DFT results

Crystal, Space group, Functional, Density of states N(E) averaged over approximately EF ± 0.2 eV [states/eV per atom]
rhombohedral RuIr₄, R3̄m, r2SCAN+rVV10, 0.855
rhombohedral Mg₂Pt₃As, R3̄m, rev-vdW-DF2, 0.324